Simulation summary

rhombohedral MgGeSn<sub>2</sub>O<sub>6</sub> in No. 146, substitutional Ga impurity at the Sn site (site 2 of 2), 1/8 substitution by DFT-HSE06 (remark: doubtful) -> computed largest energy gap near the Fermi level 1.316 eV